DFT results

GdAlTiO5 [Pbam]; r²SCAN+U (remark: the magnetic order is undecided); largest atomic moment: 6.89 μB; magnetisation: 0.00 T; lead of parallel spins over the best other order: -1 meV per magnetic atom
K16Cd8OTe15 [Pmn21], (010) surface; r2SCAN (remark: on (010), next to K and O); barrier to splitting gaseous H2 in r2SCAN: 0.01 eV; barrier to splitting adsorbed H2 in r2SCAN: 0.14 eV; transition-state energy for splitting H2 in r2SCAN: 0.01 eV; energy of H2's fragments side by side in r2SCAN: -0.17 eV
hexagonal Hf2GaN (10-10) [P63/mmc]; r2SCAN; surface energy: 1.67 J/m2
orthorhombic SrLa4NiS4 [Cmcm]; PBEsol; energy of formation: -1.81 eV/atom